Calculations on the reaction [C2H3O2]* + MoO2Cl2 → Cl* + [C2H3O2]MoO2Cl at a full inhibitor layer of acetic acid (bound by AcOH + OH* → C2H3O2* + H2O; 3.4 per nm²), less one molecule per cell, on amorphous SiO2 with 4.1 OH per nm² (1.45 nm² cell, gas at 10 Pa) with transition-state theory on ωB97M-V//r²SCAN+rVV10 (remark: not checked against measurements; one patch of a glass that a learned potential made; the slab has a lower form; with estimated vibrations) yield a log10 of the rate constant from the adsorbed state in s⁻¹ at 400 °C of 1.2.
Calculations on the reaction [C4H7O2]* + MoO2Cl2 → Cl* + [C4H7O2]MoO2Cl at a full inhibitor layer of butanoic acid (bound by nPrCOOH + NH2* → C4H7O2* + NH3; 4.3 per nm²), less one molecule per cell, on a-Si3N4 surface bearing 4.3 NH2 groups and 4.3 NH groups per nm² (1.16 nm² supercell, gas pressure 10 Pa) with transition-state theory on ωB97M-V//r²SCAN+rVV10 (remark: not checked against measurements; an unconfirmed saddle; its edge-sharing tetrahedra may be unusually reactive; one patch of a glass that a learned potential made; the slab has a lower form; with estimated vibrations) yield a log10 of the rate constant from the adsorbed state in s⁻¹ at 400 °C of 0.3.